DFT results

formula; method; remark; 0 K thermochemical limit for the reaction [eV]
dipolar dissociation (DD) channel e⁻ + GaCl₂(NH₂) → Cl⁻ + [GaCl(NH₂)]⁺ + e⁻ (gas phase); r²SCAN-D4//ωB97X-D3(BJ); not checked against measurements; 8.30
gas-phase DEA pathway of Sc(OH)₃ with Sc(OH)₂⁻ as the ionic fragment and OH as the neutral fragment; ωB97M-V//ωB97X-D3(BJ); not checked against measurements; 4.79
the gas-phase ion-pair formation e⁻ + CdBr → Cd⁺ + Br⁻ + e⁻; ωB97M-V//ωB97X-D3(BJ); not checked against measurements; 7.06
dipolar dissociation (DD) channel e⁻ + OsO₃F₂ → F⁻ + [OsO₃F]⁺ + e⁻ (gas phase); ωB97M-V//ωB97X-D3(BJ); not checked against measurements; 9.26
gas-phase dissociative ionization e⁻ + Si(NEt2)(OMe)2 → Si(OMe)2 + NEt2⁺ (rearranged) + 2 e⁻; PBE0-D3(BJ)//ωB97X-D3(BJ); not checked against measurements; 7.10
the gas-phase dissociative ionization e⁻ + VI → V + I⁺ + 2 e⁻; CCSD(T)//ωB97X-D3(BJ); "not checked against measurements; includes a large, rough spin-orbit shift; a ground state's spin is unsure"; 13.05
gas-phase dissociative ionization e⁻ + GaMe(NMe3) → Ga(NMe3)⁺ + CH3 + 2 e⁻; B2GP-PLYP-D3(BJ)//ωB97X-D3(BJ); not checked against measurements; 7.23
appearance of F⁺ from gaseous SOF₄ under electron impact (co-products: SOF₃ + 2 e⁻); ωB97M-V//ωB97X-D3(BJ); not checked against measurements; 21.11
the gas-phase dissociative electron attachment e⁻ + RuBr2(CO)4 → RuBr2(CO)3⁻ + CO; ωB97M-V//ωB97X-D3(BJ); not checked against measurements; -1.58
the gas-phase dissociative electron attachment e⁻ + InCl(OH2) → In(OH2)⁻ (as loosely held pieces) + Cl; r²SCAN-D4//ωB97X-D3(BJ); not checked against measurements; 4.02
gas-phase dissociative ionization e⁻ + Se(iPr)Cl → SeCl⁺ + iPr + 2 e⁻; ωB97M-V//ωB97X-D3(BJ); not checked against measurements; 11.85
gas-phase dissociative electron attachment e⁻ + ZrCp2Cl2 → ZrCpCl2 + Cp⁻; r²SCAN-D4//ωB97X-D3(BJ); not checked against measurements; 1.85
gas-phase DI channel e⁻ + SnOBr → 2e⁻ + SnO⁺ + Br; PBE0-D3(BJ)//ωB97X-D3(BJ); not checked against measurements; 11.02
gas-phase dissociative ionization e⁻ + Ti(NHMe)(OMe)3 → Ti(NHMe)(OMe)2 + OCH3⁺ (rearranged) + 2 e⁻; PBE0-D3(BJ)//ωB97X-D3(BJ); not checked against measurements; 11.26
dissociative electron attachment to gas-phase CoO(OH) yielding Co(OH)⁻ + O; ωB97M-V//ωB97X-D3(BJ); "not checked against measurements; unsure, as CCSD(T) disagrees"; 3.03
gas-phase dissociative electron attachment e⁻ + SnMe3(OSiMe3) → SnMe3⁻ + OSiMe3; r²SCAN-D4//ωB97X-D3(BJ); not checked against measurements; 2.59
OAc⁻ formation from Pd(OAc)₂ by gas-phase DEA with loss of neutral Pd(OAc); r²SCAN-D4//ωB97X-D3(BJ); not checked against measurements; 0.67
gas-phase electron-impact dissociative ionization e + GeH₃(SH) → GeH₃⁺ + SH + 2e; CCSD(T)//ωB97X-D3(BJ); not checked against measurements; 11.26
the gas-phase dissociative electron attachment e⁻ + Ir(C5Me5) → Ir⁻ + C5Me5; r²SCAN-D4//ωB97X-D3(BJ); "not checked against measurements; a ground state's spin is unsure"; 1.62
gas-phase dissociative ionization e⁻ + SiMe2(NEt2) → SiMe(NEt2) + CH3⁺ + 2 e⁻; B2GP-PLYP-D3(BJ)//ωB97X-D3(BJ); not checked against measurements; 11.79
gas-phase DI channel e⁻ + WI₆ → 2e⁻ + WI₅⁺ + I; r²SCAN-D4//ωB97X-D3(BJ); "not checked against measurements; a ground state's spin is unsure; the neutral has a lower form"; 8.59
the gas-phase dissociative electron attachment e⁻ + SnH2(NMe3) → SnH(NMe3)⁻ (as loosely held pieces) + H; ωB97M-V//ωB97X-D3(BJ); not checked against measurements; 2.37
the gas-phase dissociative ionization e⁻ + PCl → P + Cl⁺ + 2 e⁻; ωB97M-V//ωB97X-D3(BJ); not checked against measurements; 16.42
gas-phase ion-pair formation e⁻ + W(NtBu)2(NMe2)2 → W(NtBu)(NMe2)2⁺ + NtBu⁻ + e⁻; B2GP-PLYP-D3(BJ)//ωB97X-D3(BJ); not checked against measurements; 11.06